{"compound": "SrLaCoH6", "space_group": "F-43m", "method": "GGA-PBEsol", "remark": "doubtful", "largest local spin magnetic moment μ_spin [Bohr magnetons]": 0.432}
{"compound": "(11-20)-oriented N4Nb2TaV surface", "space_group": "P3m1", "system": "film thickness 4.3 Å", "method": "r²SCAN", "remark": "doubtful: the cells may be in different spin or electronic states, so their differences needn't come from the stated change", "surface energy per unit area [J m-2]": 3.19}
{"compound": "(110)-oriented RhW surface", "space_group": "P4/mmm", "system": "film thickness 9.7 Å", "method": "r²SCAN", "surface energy per unit area [J m-2]": 3.32}
{"compound": "N6WZr3", "space_group": "Cmc21", "method": "HSE", "computed electronic band gap [eV]": 2.65}
{"compound": "YbOBr", "space_group": "P4/nmm", "system": "Cl substituting for Br, 1 in 8", "method": "r2SCAN+D3(BJ)", "ΔE_sub [eV]": -0.33}
{"compound": "CGe10Si", "space_group": "Cm", "system": "Si_i^{0} defect, 36-atom supercell", "method": "HSE", "density of states within about 0.4 eV of the Fermi energy [states/eV per atom]": 0.023}
{"compound": "As2AuCs5", "space_group": "R-3m", "method": "r²SCAN", "incompressibility [GPa]": 17}
{"compound": "TiW3", "space_group": "R-3m", "system": "Re_W defect, 1 in every 24 substituted", "method": "vdW-DF3-opt2", "density of states within about 0.4 eV of the Fermi energy [states/eV per atom]": 0.794}
{"compound": "LaMg6Sc", "space_group": "P4/mmm", "method": "optB86b-vdW", "density of states within about 0.4 eV of the Fermi energy [states/eV per atom]": 0.570}
{"compound": "(100)-oriented Cr3Rh4 surface", "space_group": "I4/mmm", "system": "film thickness 6.6 Å", "method": "r²SCAN", "remark": "doubtful: the cells may be in different spin or electronic states, so their differences needn't come from the stated change", "average distance from each atom to its closest neighbor [Å]": 2.509, "smallest interatomic separation [Å]": 2.452}
{"compound": "ZrTa5Ir2", "space_group": "P-4m2", "method": "BEEF-vdW", "cell volume per atom [A^3/atom]": 17.7}
{"compound": "NbSe8W3", "space_group": "Pmm2", "system": "I_Se defect (site 2 of 4), 1 in every 16 substituted", "method": "HSE06+D3(BJ)", "remark": "doubtful: it includes the strain energy of another functional's geometry", "ΔE_sub [eV]": 0.91}